{"compound": "Ta5Rh", "space_group": "P4/mmm", "system": "-1% biaxial strain in the (001) plane", "method": "HSE12", "computed band gap Eg [eV]": 0.00}
{"compound": "TaW4", "space_group": "P-1", "method": "r²SCAN", "cell volume per atom [Å3/atom]": 16.2}